First-principles data

Cu2HfSn intermetallic in P63/mmc
functional: r2SCAN meta-GGA
mean formation energy of a set of vacancies: 0.48 eV